[r2SCAN meta-GGA] Sn4GaMg3 [No. 47], neutral antisite tin on the gallium sublattice (Sn_{Ga}), 32-atom cell, from the pure elements: formation energy = 0.3 eV
[r²SCAN+D3(BJ)] PdFr2H6 [No. 225], neutral hydrogen-site vacancy (V_{H}), 36-atom cell, from the pure elements: formation energy = 0.9 eV
[HSE06 hybrid DFT] Sc5AsTe5 [No. 12], neutral scandium-site vacancy (V_{Sc}) (site 3 of 3), 33-atom cell, from the pure elements (remark: doubtful: it includes the strain energy of another functional's geometry): formation energy = 1.5 eV
[DFT (PBEsol)] GaPdLaN [No. 129], neutral gallium-site vacancy (V_{Ga}), 32-atom cell, from the pure elements: formation energy = 2.2 eV
[DFT-LDA] Ru6NbHf5 [No. 71], neutral hafnium-site vacancy (V_{Hf}) (site 2 of 3), 24-atom cell, from the pure elements (remark: doubtful: it includes the strain energy of another functional's geometry): formation energy = 4.0 eV
[r2SCAN meta-GGA] V5B2Ge [No. 140], neutral oxygen at an interstitial site (O_{i}), 32-atom cell, from the pure elements: formation energy = -2.7 eV
[SevenNet-l3i5 (machine-learned potential)] GeSi4O10 [F222], neutral Ge-on-Si antisite, 30-atom cell, from the pure elements: formation energy = 3.6 eV
[HSE06 hybrid DFT] Rh6BaGe4 [No. 187], neutral nitrogen at an interstitial site (N_{i}), 33-atom cell, from the pure elements (remark: doubtful: it includes the strain energy of another functional's geometry): formation energy = 2.3 eV
[PET-OMat-S (machine-learned potential)] Al3CuNiRu [No. 156], neutral ruthenium-site vacancy (V_{Ru}), 36-atom cell, from the pure elements: formation energy = 1.1 eV
[HSE06 hybrid DFT] ZnMn2O6 [No. 162], neutral oxygen-site vacancy (V_{O}), 27-atom cell, from the pure elements (remark: doubtful: it includes the strain energy of another functional's geometry): formation energy = -0.9 eV
[DFT (PBEsol)] GaZn2Ir2 [No. 127], neutral antisite iridium on the gallium sublattice (Ir_{Ga}), 30-atom cell, from the pure elements: formation energy = 2.2 eV
[HSE06 hybrid DFT] Ga2AuRh4Fe [No. 123], neutral antisite iron on the gallium sublattice (Fe_{Ga}) (next to 4 Fe and 8 Rh), 32-atom cell, from the pure elements (remark: doubtful: it includes the strain energy of another functional's geometry): formation energy = 0.9 eV